Relaxed structures from a DFT study of Ga on In's site at the P core of the 90° Shockley partial in InP (F-43m)

They can include metastable forms and reference structures, such as a clean host or a free molecule. Learned potentials proposed many of the starting structures, and made any amorphous part.

The defect in the dipole's cell (GaIn287P288, charge -2), relaxed in r2SCAN:
576
Lattice="20.4103 -20.5032 0.021 22.9027 20.5032 -0.0398 0 0 16.707" pbc="T T T"
P 21.218 -17.527 0.031
In 23.611 -16.666 0.027
P 16.269 -14.111 0.034
P 23.505 -14.107 0.013
In 18.685 -13.252 0.028
P 11.417 -10.696 0.041
P 18.668 -10.687 0.015
In 13.838 -9.818 0.016
In 21.082 -9.83 0.007
P 21.132 -7.267 0.001
In 30.659 -6.48 0.002
In 8.953 -6.376 0.029
In 16.331 -6.403 0.002
P 8.856 -3.819 0.029
In 3.966 -2.984 0.024
P 39.681 -0.441 -0.004
In 1.125 0.421 0.025
In 8.194 0.403 0.044
P 36.854 2.913 0.025
In 39.259 3.822 0.015
In 17.379 3.91 -0.014
P 31.885 6.327 0.044
P 24.6 6.418 -0.017
P 17.441 6.452 -0.006
In 34.313 7.21 0.029
In 19.831 7.296 -0.016
In 27.025 7.259 -0.009
P 19.836 9.845 -0.004
P 27.054 9.821 -0.005
In 15.038 10.654 0.017
In 22.234 10.699 -0.012
In 29.477 10.671 0.015
P 29.443 13.237 -0.002
P 22.18 13.253 -0.008
In 17.359 14.1 0.012
In 24.584 14.104 -0.011
P 24.458 16.659 -0.018
In 19.602 17.518 0
P 37.643 -3.86 0.051
P 3.551 -0.445 0.084
In 37.209 0.332 0.082
In 31.878 3.733 0.104
P 14.991 13.195 0.065
In 33.016 -3.027 0.172
In 14.547 0.597 0.194
P 33.546 -0.635 0.638
In 12.061 0.596 1.466
P 12.754 -3.727 1.935
In 12.671 -6.307 2.039
P 22.953 -0.428 2.041
P 30.041 -0.448 2
In 25.405 0.437 1.962
P 11.429 3.039 2.015
P 25.708 2.988 2.042
In 28.17 3.807 2.043
In 6.758 3.895 2.041
In 13.79 3.947 2.042
In 9.069 7.286 2.026
P 17.619 -17.52 2.128
In 20.022 -16.661 2.122
P 19.912 -14.101 2.11
P 27.087 -14.061 2.069
In 15.003 -13.311 2.124
In 22.316 -13.246 2.101
P 15.027 -10.717 2.109
P 22.284 -10.687 2.092
P 29.454 -10.677 2.066
In 31.866 -9.881 2.074
In 10.217 -9.781 2.129
In 17.451 -9.84 2.105
In 24.683 -9.82 2.086
P 31.857 -7.351 2.066
P 17.512 -7.268 2.103
P 24.717 -7.264 2.079
P 10.232 -7.19 2.115
In 19.938 -6.409 2.09
In 27.119 -6.41 2.07
P 27.225 -3.852 2.059
P 5.227 -3.821 2.124
P 20.097 -3.847 2.09
In 22.525 -2.968 2.066
In 29.628 -3.006 2.056
In 15.279 -2.931 2.058
In 36.508 -2.884 2.149
P 15.908 -0.444 2.113
In 4.795 0.428 2.15
In 18.279 0.428 2.096
In 40.871 0.427 2.074
P 4.396 2.975 2.088
P 18.507 2.986 2.072
In 35.529 3.582 2.138
In 20.9 3.86 2.068
P 35.491 6.233 2.1
P 21.003 6.418 2.074
P 28.244 6.381 2.069
P 13.843 6.48 2.072
In 30.687 7.213 2.132
In 16.244 7.281 2.082
In 23.406 7.283 2.073
P 16.241 9.824 2.1
P 23.435 9.841 2.079
P 30.707 9.802 2.102
In 18.629 10.688 2.084
In 25.847 10.697 2.081
P 18.574 13.235 2.088
P 25.811 13.258 2.082
In 20.963 14.098 2.082
In 28.228 14.121 2.088
P 20.836 16.645 2.074
In 23.22 17.51 2.07
P 22.876 20.057 2.068
In 34.224 -6.443 2.185
In 7.649 -2.92 2.154
P 36.024 -0.411 2.178
P 32.979 2.685 2.211
P 34.176 -3.919 2.265
P 7.25 -0.379 2.263
Ga 32.273 0.327 2.331
P 12.323 -0.423 3.856
In 28.822 0.436 4.024
P 30.675 -4.053 4.109
In 26.091 -2.984 4.145
In 11.645 -2.888 4.093
P 26.436 -0.438 4.116
In 37.42 0.398 4.071
P 14.925 2.974 4.114
In 10.27 3.941 4.115
In 24.506 3.856 4.134
P 10.262 6.483 4.116
P 21.229 -17.521 4.21
In 23.627 -16.664 4.201
P 16.29 -14.096 4.205
P 23.511 -14.107 4.189
In 18.702 -13.244 4.196
In 25.904 -13.249 4.174
P 11.418 -10.704 4.206
P 18.68 -10.683 4.188
P 25.859 -10.696 4.17
In 28.256 -9.862 4.157
In 13.828 -9.785 4.183
In 21.091 -9.829 4.18
P 21.139 -7.27 4.174
P 28.255 -7.322 4.155
P 13.858 -7.196 4.16
In 30.669 -6.57 4.152
In 16.307 -6.372 4.186
In 23.544 -6.399 4.164
In 9.031 -6.246 4.205
P 37.709 -3.872 4.191
P 16.429 -3.806 4.189
P 23.683 -3.844 4.156
P 9.068 -3.638 4.212
In 3.94 -2.993 4.203
In 18.896 -2.965 4.17
P 3.557 -0.448 4.195
P 19.359 -0.433 4.223
P 39.842 -0.439 4.222
In 1.148 0.43 4.184
In 14.719 0.401 4.189
In 21.79 0.439 4.155
P 36.898 2.946 4.221
P 22.085 2.992 4.15
P 29.338 2.952 4.169
P 7.88 3.104 4.151
In 17.312 3.839 4.152
In 39.295 3.845 4.177
P 31.887 6.284 4.224
P 17.407 6.398 4.167
P 24.615 6.42 4.153
In 34.309 7.2 4.173
In 12.658 7.3 4.16
In 19.801 7.263 4.161
In 27.038 7.276 4.151
P 12.645 9.836 4.16
P 19.822 9.818 4.167
P 27.079 9.847 4.164
In 15.047 10.656 4.19
In 22.219 10.684 4.168
In 29.505 10.722 4.178
P 15.02 13.192 4.224
P 22.171 13.239 4.171
P 29.51 13.306 4.17
In 17.39 14.091 4.182
In 24.572 14.095 4.169
P 24.44 16.648 4.165
In 19.663 17.518 4.18
In 32.97 -3.06 4.341
In 31.864 3.674 4.281
In 8.367 0.586 4.392
P 32.304 -0.556 4.844
In 10.852 0.588 5.656
P 30.272 -0.613 5.852
P 29.456 -10.672 6.249
In 27.124 -6.43 6.245
P 27.228 -3.877 6.23
P 20.099 -3.848 6.248
In 29.635 -3.095 6.176
In 22.522 -2.974 6.243
P 36.256 -0.466 6.176
P 22.937 -0.434 6.246
In 25.341 0.464 6.22
P 11.437 3.038 6.178
P 18.483 2.982 6.244
P 25.683 3.009 6.237
In 20.889 3.848 6.234
In 13.825 3.863 6.217
In 28.125 3.865 6.223
P 13.838 6.418 6.229
P 20.997 6.409 6.247
In 9.071 7.285 6.216
In 23.403 7.271 6.24
P 17.626 -17.508 6.316
In 20.032 -16.653 6.304
P 19.914 -14.094 6.289
P 27.088 -14.063 6.277
In 15.07 -13.231 6.289
In 22.32 -13.244 6.279
P 15.052 -10.66 6.271
P 22.285 -10.684 6.27
In 31.86 -9.856 6.27
In 10.218 -9.782 6.289
In 17.476 -9.818 6.274
In 24.684 -9.819 6.255
P 17.527 -7.256 6.261
P 24.718 -7.265 6.252
P 31.853 -7.318 6.268
P 10.231 -7.19 6.289
In 34.239 -6.469 6.325
In 19.95 -6.404 6.259
In 12.67 -6.308 6.271
P 5.205 -3.849 6.283
P 12.741 -3.721 6.274
In 36.532 -3.012 6.271
In 7.615 -2.926 6.278
In 15.246 -2.914 6.299
P 7.002 -0.436 6.326
In 4.633 0.422 6.321
In 18.119 0.436 6.297
In 40.966 0.453 6.291
P 4.386 2.982 6.277
In 35.667 3.832 6.296
In 6.759 3.888 6.267
P 28.231 6.423 6.252
P 35.557 6.4 6.277
In 30.68 7.233 6.281
In 16.23 7.263 6.255
P 16.238 9.811 6.273
P 23.43 9.83 6.254
P 30.705 9.817 6.267
In 18.631 10.669 6.258
In 25.843 10.681 6.252
P 18.588 13.216 6.261
P 25.801 13.241 6.255
In 20.974 14.092 6.267
In 28.217 14.1 6.252
P 20.857 16.642 6.271
In 23.24 17.516 6.267
P 22.966 20.072 6.281
P 34.189 -3.926 6.395
P 15.66 -0.376 6.414
P 33.24 2.916 6.393
In 33.909 0.419 6.636
P 10.582 -0.439 8.032
In 29.148 0.436 8.085
P 26.642 -0.425 8.215
In 25.9 -13.197 8.35
P 25.877 -10.648 8.346
In 28.282 -9.812 8.335
P 28.308 -7.26 8.336
P 13.892 -7.233 8.337
In 23.549 -6.395 8.34
In 30.71 -6.419 8.346
P 30.792 -3.857 8.317
P 16.48 -3.843 8.345
P 23.7 -3.834 8.327
In 18.924 -2.984 8.343
In 26.112 -2.953 8.301
In 11.272 -2.908 8.267
P 19.358 -0.449 8.336
In 21.759 0.448 8.315
In 37.369 0.394 8.261
P 7.937 2.98 8.332
P 22.066 2.997 8.33
P 29.399 2.979 8.273
P 15.005 3.108 8.329
In 10.296 3.895 8.277
In 17.378 3.91 8.338
In 24.485 3.87 8.322
P 10.258 6.443 8.297
P 24.597 6.425 8.337
P 17.44 6.453 8.343
In 12.659 7.257 8.315
In 19.831 7.295 8.34
In 27.021 7.268 8.344
P 12.649 9.797 8.321
P 27.052 9.829 8.349
In 22.236 10.695 8.348
P 29.443 13.239 8.347
In 17.39 14.047 8.349
P 21.234 -17.518 8.398
In 23.625 -16.655 8.386
P 16.283 -14.09 8.386
P 23.518 -14.094 8.369
In 18.701 -13.239 8.378
P 11.416 -10.671 8.389
P 18.676 -10.675 8.368
In 13.841 -9.806 8.365
In 21.091 -9.822 8.358
P 21.138 -7.26 8.352
In 8.953 -6.374 8.38
In 16.331 -6.398 8.354
P 37.691 -3.915 8.365
P 8.855 -3.817 8.381
In 3.975 -2.987 8.39
P 39.773 -0.446 8.355
In 1.175 0.433 8.437
In 8.194 0.404 8.399
P 36.89 2.938 8.386
In 31.89 3.763 8.419
In 39.299 3.85 8.366
P 31.888 6.349 8.379
In 34.31 7.245 8.361
P 19.836 9.844 8.352
In 15.04 10.65 8.36
In 29.477 10.674 8.357
P 15 13.196 8.401
P 22.185 13.248 8.358
In 24.589 14.1 8.351
P 24.468 16.654 8.355
In 19.641 17.5 8.354
P 3.586 -0.444 8.465
In 14.548 0.595 8.547
In 33.201 -3.069 8.574
P 33.937 -0.601 9.164
In 12.061 0.595 9.819
P 35.958 -0.611 10.155
P 12.755 -3.722 10.289
P 30.008 -0.491 10.269
In 25.391 0.446 10.305
P 27.086 -14.06 10.424
P 22.285 -10.684 10.444
P 29.448 -10.68 10.42
In 31.86 -9.895 10.424
In 24.684 -9.82 10.438
P 31.842 -7.362 10.418
P 24.718 -7.265 10.428
In 19.941 -6.405 10.441
In 27.12 -6.418 10.418
In 12.673 -6.302 10.393
P 27.22 -3.861 10.394
P 20.096 -3.843 10.439
In 22.521 -2.965 10.409
In 29.62 -3.034 10.393
In 15.28 -2.929 10.413
P 22.945 -0.425 10.389
P 4.401 2.975 10.449
P 11.429 3.038 10.367
P 18.505 2.989 10.427
P 25.708 2.994 10.391
In 28.17 3.816 10.392
In 6.761 3.897 10.396
In 13.79 3.945 10.394
In 20.897 3.863 10.426
P 35.505 6.311 10.442
P 21.002 6.421 10.432
P 28.244 6.388 10.42
P 13.843 6.478 10.424
In 9.068 7.283 10.379
In 16.245 7.278 10.432
In 23.406 7.282 10.432
P 16.24 9.822 10.448
P 23.436 9.84 10.44
P 30.707 9.817 10.448
In 18.63 10.681 10.444
In 25.849 10.696 10.44
P 25.815 13.256 10.444
In 20.963 14.094 10.445
In 28.233 14.116 10.445
In 23.22 17.51 10.437
P 22.852 20.058 10.447
P 17.63 -17.509 10.489
In 20.036 -16.652 10.483
P 19.913 -14.095 10.465
In 15.025 -13.275 10.474
In 22.318 -13.243 10.455
P 15.034 -10.691 10.461
In 10.217 -9.769 10.482
In 17.46 -9.828 10.457
P 17.515 -7.259 10.456
P 10.232 -7.181 10.468
In 34.226 -6.536 10.545
P 5.234 -3.826 10.487
In 36.507 -3.118 10.466
In 7.654 -2.922 10.513
P 15.909 -0.442 10.468
In 4.814 0.431 10.527
In 18.28 0.431 10.454
In 40.847 0.441 10.47
In 35.543 3.705 10.454
In 30.681 7.234 10.469
P 18.573 13.231 10.457
P 20.831 16.647 10.45
P 7.264 -0.381 10.625
P 33.025 2.878 10.568
P 34.16 -4.006 10.698
In 32.327 0.396 10.881
P 12.325 -0.422 12.211
In 28.819 0.421 12.328
P 26.43 -0.44 12.448
P 23.505 -14.109 12.544
In 25.899 -13.254 12.53
P 18.672 -10.693 12.541
P 25.85 -10.703 12.524
In 28.248 -9.874 12.513
In 13.833 -9.775 12.541
In 21.084 -9.836 12.532
P 21.133 -7.276 12.524
P 28.24 -7.335 12.508
P 13.861 -7.188 12.515
In 30.655 -6.596 12.513
In 16.31 -6.368 12.541
In 23.537 -6.404 12.512
P 30.628 -4.079 12.464
P 16.433 -3.803 12.543
P 23.672 -3.848 12.498
In 18.901 -2.964 12.524
In 26.078 -2.986 12.477
In 11.648 -2.888 12.45
P 39.546 -0.437 12.476
In 14.721 0.402 12.545
In 21.799 0.438 12.514
In 37.042 0.402 12.481
P 29.35 2.942 12.503
P 14.925 2.975 12.469
P 22.087 2.99 12.504
P 36.84 2.96 12.533
P 7.882 3.101 12.505
In 17.312 3.841 12.507
In 39.276 3.824 12.524
In 10.272 3.937 12.468
In 24.509 3.853 12.49
P 17.406 6.4 12.521
P 24.619 6.416 12.508
P 10.26 6.478 12.469
In 34.311 7.225 12.536
In 12.656 7.292 12.512
In 19.8 7.266 12.52
In 27.042 7.273 12.51
P 12.64 9.827 12.511
P 19.819 9.822 12.531
P 27.083 9.843 12.52
In 15.048 10.628 12.549
In 22.218 10.685 12.526
In 29.508 10.719 12.536
P 22.168 13.24 12.533
P 29.514 13.302 12.527
In 24.571 14.094 12.527
P 24.438 16.648 12.527
In 19.611 17.527 12.526
P 21.231 -17.523 12.57
In 23.628 -16.665 12.559
P 16.27 -14.113 12.557
In 18.688 -13.256 12.551
P 11.42 -10.686 12.562
In 9.034 -6.247 12.563
P 37.664 -3.874 12.594
P 9.073 -3.64 12.569
In 3.939 -2.995 12.561
P 3.544 -0.45 12.555
P 19.366 -0.432 12.579
In 1.132 0.426 12.555
In 31.846 3.774 12.647
P 31.874 6.355 12.581
P 15.014 13.16 12.598
In 17.375 14.077 12.551
In 32.922 -3.131 12.77
In 8.377 0.586 12.752
P 32.212 -0.643 13.309
In 10.859 0.589 14.015
P 30.161 -0.662 14.214
In 29.559 -3.153 14.538
P 11.439 3.039 14.533
P 19.895 -14.111 14.643
P 27.082 -14.071 14.631
In 22.302 -13.259 14.633
In 15.061 -13.24 14.648
P 15.049 -10.667 14.625
P 22.268 -10.698 14.624
P 29.445 -10.687 14.604
In 31.851 -9.878 14.625
In 17.473 -9.823 14.628
In 24.667 -9.836 14.609
P 17.527 -7.261 14.614
P 24.692 -7.283 14.604
P 31.829 -7.346 14.629
P 10.234 -7.193 14.648
In 27.096 -6.456 14.598
In 19.95 -6.407 14.613
In 12.672 -6.308 14.629
P 5.208 -3.853 14.636
P 20.104 -3.85 14.601
P 27.159 -3.904 14.576
P 12.745 -3.722 14.631
In 22.529 -2.977 14.597
In 7.617 -2.928 14.633
P 36.032 -0.46 14.624
P 22.957 -0.439 14.6
In 40.778 0.421 14.584
In 25.37 0.452 14.582
P 4.387 2.978 14.631
P 18.484 2.982 14.599
P 25.689 2.999 14.588
In 20.891 3.845 14.589
In 28.134 3.844 14.573
In 6.759 3.883 14.62
In 13.827 3.864 14.573
P 13.838 6.419 14.584
P 20.998 6.406 14.602
P 28.235 6.407 14.606
P 35.55 6.388 14.628
In 9.067 7.273 14.569
In 16.231 7.261 14.613
In 23.405 7.267 14.595
P 16.237 9.807 14.638
P 23.433 9.827 14.608
P 30.704 9.823 14.632
In 18.623 10.682 14.619
In 25.846 10.678 14.608
P 18.569 13.234 14.637
P 25.804 13.237 14.609
In 20.955 14.108 14.617
In 28.219 14.096 14.607
P 20.82 16.662 14.615
In 23.209 17.525 14.61
P 22.834 20.073 14.59
P 17.591 -17.522 14.658
In 20.006 -16.672 14.652
In 10.221 -9.785 14.654
In 34.217 -6.507 14.698
In 36.448 -2.993 14.674
In 15.25 -2.914 14.655
P 7.004 -0.439 14.678
In 4.636 0.419 14.671
In 18.124 0.435 14.653
P 33.188 2.964 14.73
In 35.625 3.815 14.663
In 30.674 7.243 14.665
P 34.14 -3.981 14.794
P 15.663 -0.376 14.769
In 33.621 0.457 15.115
P 10.583 -0.441 16.388
In 29.185 0.411 16.486
In 11.273 -2.91 16.622
P 26.665 -0.438 16.587
P 29.39 2.962 16.631
In 10.297 3.895 16.632
In 25.887 -13.214 16.703
P 25.856 -10.669 16.7
In 28.259 -9.843 16.69
P 28.262 -7.3 16.691
P 13.892 -7.243 16.692
In 23.542 -6.4 16.699
P 30.671 -3.946 16.669
P 16.485 -3.847 16.699
P 23.693 -3.84 16.688
In 18.93 -2.987 16.698
In 26.105 -2.96 16.674
P 19.366 -0.452 16.689
In 21.772 0.441 16.669
P 7.939 2.979 16.686
P 22.071 2.991 16.682
P 15.006 3.109 16.685
In 24.492 3.862 16.676
P 10.257 6.442 16.652
In 12.658 7.257 16.671
P 12.648 9.796 16.678
